Simulation summary

Ba3(BO3)P (P63/mmc) by r²SCAN => distance to the next valence band 0.32 eV
SrSnSeS (Pmm2) by r2SCAN+rVV10 => distance to the next valence band 2.15 eV